| compound | space group | system | theory | remark | result |
|---|---|---|---|---|---|
| SiH₃Br on Si-terminated C54 TiSi₂(111) with 17.6 preadsorbed Si atoms per nm² | - | surface cell area 1.36 nm² | optB88-vdW//rev-vdW-DF2 | the same calculation in rev-vdW-DF2 missed its lab check on clean surfaces; the surface itself rearranges; the layer rearranges into a lower form than its reference; the layer has a lower arrangement that the search missed; the search may have missed a lower arrangement of the layer | E_ads (negative if bound) -0.52 eV |
| gaseous C2F4 | - | name: tetrafluoroethylene | binary-encounter-Bethe (BEB) theory on Hartree-Fock orbitals with an ωB97M-V threshold | not checked against measurements | electron collisional ionisation rate coefficient in a Maxwellian plasma with kT_e = 2 eV 6.5e-17 m³/s; electron collisional ionisation rate coefficient in a Maxwellian plasma with kT_e = 3 eV 5.3e-16 m³/s; electron collisional ionisation rate coefficient in a Maxwellian plasma with kT_e = 5 eV 3.9e-15 m³/s; electron collisional ionisation rate coefficient in a Maxwellian plasma with kT_e = 10 eV 2.6e-14 m³/s |
| YAG (YAG) | Ia-3d | C incorporated on the Y sublattice (C_Y) | r2SCAN | - | Bader charge on C for defect charge state q = +1 2.36 e; Bader charge on C for defect charge state q = 0 1.64 e; Bader charge on C for defect charge state q = -1 1.13 e; Bader charge on C for defect charge state q = -2 0.52 e; Bader charge on C for defect charge state q = -3 -0.10 e |
| Cl substituting for Cu at the (101)[010] symmetric tilt grain boundary in θ-CuAl₂ | - | 1.08 solutes per nm² of boundary | PBEsol + Landauer transport | the same calculation in r2SCAN missed its lab check on pure metals' clean boundaries; a lower structure of the clean boundary exists | excess specific resistance relative to the clean boundary 0.159 fΩ m²; area-specific resistance 0.797 fΩ m²; mean electron reflection probability 44.6 %; areal Landauer conductance 0.5599 ×10¹⁵ S/m² |
| polar orthorhombic Hf₀.₅Zr₀.₅O₂ with both Ge substitution (6.25% of cation sites) and uncompensated O-site vacancies (3.12% of O sites) | - | fully relaxed at zero stress, one Hf₁₅Zr₁₅Ge₂O₆₂ special quasirandom structure, uniform switching path that exchanges the polar and spacer layers | LDA | the same calculation in r2SCAN+rVV10 missed its lab check; real films switch at far lower fields | ideal coercive field from the steepest point of the switching energy profile, forward 10.0 MV/cm; homogeneous-switching coercive field from the path's steepest slope, backward 4.1 MV/cm |
| the reaction SiH2F* → SiH2* + F* on Mo/Si-terminated tetragonal MoSi2(110) | - | - | rev-vdW-DF2 | this method missed its lab check | transition-state energy relative to the adsorbed reactant 0.89 eV |
| H-terminated Si(111) with one H per top-layer Si atom | - | etch step (*Si)3SiF + HF(g) → (*Si)2SiF2 + *SiH (HF breaking the Si-Si back bond), 1.15 nm² surface cell | r2SCAN+rVV10 | - | r(Si–F) for the newly formed bond, product 1.61 Å; r(Si–H) for the newly formed bond, product 1.50 Å |
| OH-terminated amorphous SiO₂ (4.1 OH nm⁻²) | - | band of the O-H stretch of OH bonded to Si (2 modes per cell) at the reacting site before the step O-H* + SiMe3(NMe2) → O-SiMe2(NMe2)* + CH4, cell area 1.5 nm² | r2SCAN+rVV10 | such values missed their lab check in r2SCAN+rVV10; one small patch, and a learned potential made the glass | harmonic wave number of the lowest-energy mode in the band 3831 cm^-1; ν̃_harm of the band's highest-wavenumber component 3861 cm^-1; ω_harm for an E-field along the surface normal 3859 cm^-1; harmonic wavenumber ν̃ probed by an in-plane electric field 3835 cm^-1 |
| gas-phase oxygen transfer Ir(C2H4)Cp + N2O → IrO(C2H4)Cp + N2 | - | - | r2SCAN-D4//ωB97X-D3(BJ) | the same calculation in ωB97M-V missed its lab check on activation energies; spin-contaminated | activation enthalpy at 298 K relative to the separated reactants on the singlet surface 7.0 kJ/mol |
| 4-layer-thick MoSe₂ sheet with the atomic-plane sequence AbA BaB AcA CaC | - | stacking listed bottom to top, anions in uppercase | LDA | not checked against measurements | valence band edge Ev relative to the vacuum above the top surface -5.226 eV; CBM vs. vacuum (top surface) -4.391 eV |
| gas-phase reaction PH2(tBu) + HF → PH2F + isobutane | - | - | PBE0-D3(BJ) | - | modulus of the imaginary harmonic frequency of the transition structure 1019 cm^-1; dTS(F-H), breaking bond 1.363 Å; dTS(P-C), breaking bond 2.330 Å; d(C-H) of the forming bond in the transition state 1.297 Å; d(P-F) of the forming bond in the transition state 2.082 Å |
| product adduct in the gas-phase ligand-exchange reaction of Ga(CH₃)₃ with TiCl₄ to give Ga(CH₃)₂Cl and Ti(CH₃)Cl₃ | - | in the singlet electronic state | ωB97X-D3(BJ) | - | entropy relative to the separated reactants at 298 K and 1 bar -153.9 J/(mol K); r_Ga–Cl (extra reactant–reactant bond) 2.38 Å; MBO(Ga–Cl) for the additional bond between reactants 1 and 2 0.47; Hirshfeld group charge Q of the atoms originating from the first reactant 0.13 e |